At the HSE06 level, an O vacancy with added F near the interface of monoclinic HfO2(001) on amorphous SiO2 (5.9 Å into the monoclinic HfO2 from interface 1) (remark: one site in one model; this method missed its lab check) shows an isotropic Hf-177 hyperfine coupling of the atom with the most spin (charge state 0) of -17.0 MHz.